Simulation summary

[PBEsol on r²SCAN+rVV10 geometries] TiO2:Al (rutile, 2 Al_Ti + 1 V_O in 16 f.u.), lowest-energy arrangement considered, (101) film with in-plane lattice parameters fixed to those of RuO2, SG P1, axes as in ideal rutile (remark: this method missed its lab check; the rutile cell can't hold a distortion that may lower it; for one orientation of the dopants): high-frequency dielectric constant along a = 6.37, high-frequency dielectric constant along b = 6.20, ε∞ (E ∥ c) = 7.68
[PBE0-D3(BJ)//ωB97X-D3(BJ)] unimolecular decomposition of SiH3OO(g) to SiH3O(g) and O(g), parent molecule: silylperoxyl radical (remark: not checked against measurements): bond cleavage energy at 0 K = 2.66 eV
[harmonic transition-state theory on optB88-vdW//rev-vdW-DF2] SiF3(ads) → SiF2(ads) + F(ads) on the W(110) surface (remark: the same calculation in rev-vdW-DF2 missed its lab check on barriers): log10 kf(200 °C) in s⁻¹ = 6.4, log10 kf(300 °C) in s⁻¹ = 7.5, log10 kf(400 °C) in s⁻¹ = 8.3, 300 °C reverse rate constant per site at unit coverages, log10(k/s⁻¹) = 9.7
[rev-vdW-DF2] CH3O-covered Al/Ni-terminated NiAl(110), supercell area of 0.94 nm² (remark: not checked against measurements): ΔEf per adsorbate at θ = 1.1 nm⁻² (ref. CH4(g), H2O(g), H2(g)) = 0.21 eV, ΔEf per adsorbate at θ = 3.2 nm⁻² (ref. CH4(g), H2O(g), H2(g)) = 0.18 eV, ΔEf per adsorbate at θ = 4.3 nm⁻² (ref. CH4(g), H2O(g), H2(g)) = 0.15 eV, ΔEf per adsorbate at θ = 5.3 nm⁻² (ref. CH4(g), H2O(g), H2(g)) = 0.20 eV, ΔEf per adsorbate at θ = 6.4 nm⁻² (ref. CH4(g), H2O(g), H2(g)) = 0.22 eV, ΔEf per adsorbate at θ = 7.5 nm⁻² (ref. CH4(g), H2O(g), H2(g)) = 0.24 eV
[TASK] Ga dangling bond (backed by three N) with Si in place of the Ga near the interface of SiO2 on the polar faces of GaN, 0.6 Å from the SiO2/Ga-face GaN(0001) interface (interface 1), on the GaN side (remark: one site in one model; the same calculation in HSE06 missed its lab check): (+2/+1) charge transition level above the VBM of GaN = 1.48 eV, (+1/0) charge transition level above the VBM of GaN = 2.49 eV
[rev-vdW-DF2] AlF adlayer on the Al-terminated Al3Ta(110) surface, supercell area of 1.4 nm²: WF at 0.7 per nm² = 4.60 eV, mean atoms-in-molecules (Bader) net charge per adsorbate at 0.7 per square nanometre = -0.15 e, WF at 10.8 per nm² = 5.36 eV, mean atoms-in-molecules (Bader) net charge per adsorbate at 10.8 per square nanometre = -0.03 e
[rev-vdW-DF2//r²SCAN+rVV10] hydroxylated m-ZrO2(-111) with 4.5 bridging OH/nm², reaction MoCl5 → MoCl4* + Cl* at a full inhibitor layer of bis(dimethylamino)dimethylsilane (bound by SiMe2(NMe2)2 + H* → SiC4H12N* + C2H7N; 2.3 per nm²), less one molecule per cell,, surface cell area 1.33 nm² (remark: not checked against measurements; in the adsorbed product the ligand only bridges to the surface; other bonds change too): ΔEr for forming the adsorbed products from the non-interacting reactants = -2.96 eV
[HSE06 on r²SCAN geometries] amorphous In-Ga-O with In:Ga = 2:1, O atom (bonded to 4 In; 3.52 Å from the defect) at an O vacancy (charge +2; the missing O was bonded to 3 In and 1 Ga; nearest metals Ga at 2.1 Å, In at 2.2 Å, In at 2.6 Å, In at 2.6 Å and Ga at 3.3 Å) (remark: such values missed their lab check; a learned potential made the glass): ¹⁷O quadrupolar coupling constant C_Q = 3.01 MHz
[ωB97M-V without VV10//ωB97X-D3(BJ)] gaseous Al(OAc)2, name: bis(acetato)aluminium: molecular dipole moment = 2.28 D
[transition-state theory on rev-vdW-DF2//r²SCAN+rVV10 (no better than guessing on published processes)] pair of bare Cu(111) and, as its reference, amorphous Al2O3 with 7.2 OH/nm², initial uptake of pentakis(dimethylamido)tantalum with no inhibitor, precursor supplied at 10 Pa (remark: this method missed its lab check on sticking probabilities; first steps on ideal surfaces, not a film's selectivity; one patch of a glass that a learned potential made; the slab has a lower form; this approach missed its lab check on selectivity; uptake on Cu(111) may be too high): log10 of the relative uptake rate on Cu(111) versus Al2O3 at 150 °C = -0.9, log10 of the relative uptake rate on Cu(111) versus Al2O3 at 250 °C = -1.8, log10 of the relative uptake rate on Cu(111) versus Al2O3 at 350 °C = -2.3
[PBEsol (partly with r²SCAN force constants) + T-matrix and Boltzmann transport] m-HfO2, As(O), 3-fold O site, q = -1, As relaxed off-site, 1e20 cm⁻³ defects, no phonon-carrier scattering, isotropic average (remark: the same calculation in r2SCAN missed its lab check on dopants that give free carriers; the host's anharmonic force constants fit less well than usual): lattice thermal conductivity at 300 K with defect scattering from the mass difference only = 12.6 W/mK
[ωB97M-V//ωB97X-D3(BJ)] the gas-phase dissociation InH2(AsH3)⁻ → InH2⁻ + AsH3 (remark: not checked against measurements): energy change on dissociation at 0 K = 0.20 eV
[PBEsol on r²SCAN+rVV10 geometries] slab model of the monoclinic HfO2 (-111) surface (P21/c, free-standing, 6 cation layers), clean film with 2 Nd on the Hf sublattice and 1 O vacancy per cell (A = 44 Å²), Nd in the second-outermost cation layer (remark: not checked against measurements): solution energy (taking up hexagonal Nd2O3 and giving off monoclinic HfO2) = 0.547 eV per Nd, doping-induced shift of the dopant-side vacuum level relative to the far-side vacuum level = 0.05 eV
[r2SCAN] tetragonal (P42/nmc) HfO2 with Cd on 6.25% of the cation sites and compensating vacancies on 3.12% of the O sites, stress-free, one quasi-random Hf30Cd2O62 cell (remark: the same calculation in r2SCAN+rVV10 missed its lab check; the tetragonal cell is distorted, and is tetragonal only on average): orientationally averaged static dielectric constant, clamped cell = 27.9, smallest eigenvalue of the static εr tensor at zero strain change = 24.2, intermediate principal low-frequency dielectric constant at constant strain, ionic plus electronic = 28.2, largest principal static dielectric constant at fixed strain = 31.5
[ωB97M-V//ωB97X-D3(BJ)] HfCl2 + Cl⁺ dissociation channel of isolated HfCl3⁺ (remark: not checked against measurements): energy change on dissociation at 0 K = 10.25 eV
[CCSD(T)//ωB97X-D3(BJ)] gas-phase dissociative ionization e⁻ + As(SiMe3)Cl2 → As(SiMe3)Cl + Cl⁺ + 2 e⁻ (remark: not checked against measurements): reaction threshold energy from thermochemistry at 0 K = 16.10 eV